Simulation summary

ωB97X-D3(BJ) run on gaseous WCl5(NH2)⁻, doublet, anion of: amidopentachlorotungsten finished: θ_max(Cl–W–N) = 180 degrees
ωB97X-D3(BJ) run on gaseous WCl4(NH2), name: amidotetrachlorotungsten finished: θ_max(Cl–W–N) = 115 degrees